| formula | symmetry | system | theory | remark | ionization potential (IP) [eV] |
|---|---|---|---|---|---|
| MoSSe | Cm | free-standing 2D crystal, 2 layers thick | rev-vdW-DF2 | doubtful | 5.16 |